First-principles data

## RbAgO (rubidium silver oxide) in I4/mmm, temperature: 300
r2SCAN results
fractional four-phonon contribution to the inverse lifetime of heat-carrying phonons at 300 K from Boltzmann transport theory at the r2SCAN level: 10 %
phonon mean-free-path at a normalised accumulated thermal conductivity of 0.5 at 300 K (Peierls–Boltzmann equation, r²SCAN): 20.4 nm

## NdPtSb (neodymium platinum antimonide) in P6$_{3}$mc
r2SCAN+rVV10 results
heat of formation: -1.26 eV/atom

## Y$_{2}$TcH$_{6}$ (yttrium technetium hydride) in Fm$\bar{3}$m
r2SCAN results
heat of formation: -0.62 eV/atom

## YP2O6F in I212121
LDA results
heat of formation: -3.03 eV/atom

## Li$_{21}$Nb$_{3}$Ir$_{2}$Te$_{4}$ (lithium niobium iridium telluride) in P4/nmm, spin-paired calculation
r2SCAN results
mass per unit volume: 3.55 g/cm^3
cohesive energy per atom: 3.05 eV/atom
DOS at the Fermi level: 0.342 per eV per atom

## LiPbInSe3 in Cmcm
r2SCAN+rVV10 results
heat of formation: -0.82 eV/atom

## lutetium bromide in P6$_{3}$/mmc
r2SCAN+rVV10 results
calculated energy band gap: 3.09 eV

## Li$_{3}$BiBr$_{3}$Cl$_{3}$ in P31m
r2SCAN results
volume per atom: 27.2 Å3/atom

## Rb$_{2}$PbGeBr$_{6}$ in P2$_{1}$
r2SCAN results
calculated energy band gap: 2.50 eV

## BaCaTi$_{2}$O$_{6}$ (barium calcium titanium oxide) in I4mm
r2SCAN results
volume per atom: 12.5 Å3/atom

## Li$_{2}$Pd$_{2}$H (lithium palladium hydride) in P4/mmm
r2SCAN results
volume per atom: 11.5 Å3/atom

## Ac$_{2}$SnTe$_{4}$Se$_{3}$ in P2$_{1}$/m, wavelength: 633, thickness: 10
r2SCAN+rVV10, from the optical spectrum results
ω$_{p}$,intra: 5.48 eV

## Tl$_{3}$OCl in P6$_{3}$/mmc
HSE06 results
net magnetic moment μ: 0.00 μ_B/atom

## K4OBr2 in I4/mmm
optB86b-vdW results
mass per unit volume: 2.58 g/cm^3
decomposition energy (negative if stable): 1 meV atom⁻¹

## YCuTe2 in P63mc
a calculation of effective masses (r2SCAN on HSE06's structure, without spin-orbit coupling) results
direction-averaged hole mass: 0.548 m_0
conduction-band density of states effective mass: 1.872 m_0
electron effective mass in the lightest direction: 0.50 m_0
heaviest principal electron mass: 1.06 m_0
energy separation to the next conduction band at the CBM: 0.13 eV
m*$_{DOS}$,h: 1.103 m_0

## Na$_{2}$ZnNCl in P4/mmm
r2SCAN+rVV10 with independent particles and HSE06's gap, at long wavelengths results
static birefringence Δn (IPA): 0.314
index of refraction n(λ → ∞) at the independent-particle level: 1.91

## Nb$_{5}$B$_{6}$ (niobium boride) in Cmmm
r2SCAN results
heat of formation: -0.84 eV/atom

## CsAgBr2 in Cmcm
r2SCAN+rVV10 results
mass per unit volume: 5.03 g/cm^3
decomposition energy (negative if stable): -6 meV atom⁻¹
cohesive energy per atom: 2.98 eV/atom

## β-gallium(III) selenide
r2SCAN+rVV10 with independent particles and r2SCAN+rVV10's gap, where absorption reaches 1 per μm results
optical absorption edge taken at α = 1 μm⁻¹: 1.85 eV

## Au$_{4}$O(SO$_{4}$) in P$\bar{4}$
r2SCAN results
net magnetic moment μ: 0.00 μ_B/atom

## La$_{2}$Pd$_{2}$AsP in P$\bar{6}$m2
r2SCAN results
mass per unit volume: 7.57 g/cm^3
decomposition energy (negative if stable): 7 meV atom⁻¹
cohesive energy per atom: 5.13 eV/atom
DOS at the Fermi level: 0.14 per eV per atom

## NaCu2SbS4 in I-42m
r2SCAN results
volume per atom: 21.6 Å3/atom

## KCu$_{2}$S$_{2}$ (potassium copper sulfide) in Pnma
r2SCAN+rVV10 results
spectral width of the transparent region above the lowest plasmon frequency: 0.37 eV
width of the hyperbolic energy window: 0.00 eV
CIELAB chroma: 14
L*: 35
color coordinate a*: -13
CIELAB yellow-blue coordinate b*: -4

## LaRuN2 in P4/mmm
phonons alone in PBEsol, at 300 K results
electron mean free path λ (300 K): 5.2 nm